| formula | space group | case | experimental value | method | remark | result |
|---|---|---|---|---|---|---|
| Ga₂ZnSiAs₄ | No. 121 | +2% biaxial strain in the (100) plane | - | HISS | - | lowest optical phonon at the zone centre (negative if imaginary) 89.51 cm⁻¹ |
| Sn₃MgS₂Se₂ | No. 166 | - | - | HSE06 | - | density of states within about 0.2 eV of the Fermi level 0.021 states/eV per atom |
| ordered Ga₀.₆Al₀.₄As | No. 119 | - | Ga0.6Al0.4As (alloy, F-43m): band gap 1.92 eV (film, 296 K, band-edge photoluminescence peak energy, composition by AES) | HSE06 | - | calculated band gap 1.83 eV |
| LaLiSe₂ | No. 164 | - | - | PBEsol | - | elastic Debye temperature 209.5 K |
| InGa5Sb6 | R3 | - | - | r2SCAN | - | energy of formation -0.21 eV/atom |
| La₂AgC₃O₉F | No. 187 | - | - | EV93 | doubtful | hole mass (harmonic mean over directions) 2.122 m_e |
| AuPtAg₁₀ | No. 69 | +3% biaxial strain in the (100) plane | - | MACE-MPA-0 (machine-learned potential) | - | lowest optical phonon at the zone centre (negative if imaginary) 35.39 cm⁻¹ |
| ZrVWSi6 | Fmm2 | - | - | HSE06 | - | density of states within about 0.2 eV of the Fermi level 0.192 states/eV per atom |
| PdCuIn2 | Fm-3m | - | - | HSE06 | - | volume 17.2 Å³/atom |
| CuRu₂W | No. 63 | - | - | LDA | doubtful: it includes the strain energy of another functional's geometry | energy of formation 0.13 eV/atom |
| GaInCuAuTe₄ | No. 82 | - | - | PET-OMAD-S (machine-learned potential) | without LO-TO splitting | top optical phonon 195 cm-1 |
| ordered Sc₀.₂₅Ga₀.₂₅Al₀.₅N | No. 65 | - | - | PET-OMat-S (machine-learned potential) | - | lowest optical phonon at the zone centre (negative if imaginary) 163.7 cm⁻¹; mean lattice thermal conductivity at 300 K 10.33 W/(m K); mean lattice thermal conductivity at 300 K with a single isotope of each element 10.37 W/(m K) |